zinc-blende GaAs [F-43m], -4.5% biaxial strain in the (001) plane
functional: PBEsol
v_L (polycrystal): 5.088 km/s
isotropic aggregate V_S: 2.767 km/s
θ_D^el: 330.2 K
measured: unstrained GaAs (F-43m): longitudinal speed of sound 5.12 km/s, transverse speed of sound 3.35 km/s (300 K); unstrained GaAs (zincblende, F-43m): Debye temperature 344 K (300 K)